First-principles data

WMoAl10 (P312), neutral Al vacancy (site 5 of 5), 36-atom cell, from the pure elements / LDA / formation enthalpy 2.11 eV
TiNbAlC (P-6m2), neutral He interstitial, 32-atom cell, from the pure elements / LDA (remark: doubtful: it includes the strain energy of another functional's geometry) / formation enthalpy 2.56 eV